At the r²SCAN level, the zinc beryllium oxide Zn3BeO4 (space group I-42m) shows a bulk modulus of 166 GPa.
According to PBEsol, MgB2C2 (space group Pbcn) has a bulk modulus of 160 GPa.
According to r²SCAN, Al2Si2O7 (space group C2/m) has a bulk modulus of 195 GPa.
At the PBEsol level, Sr3Ge2As4 (space group P-1) shows a bulk modulus of 45 GPa.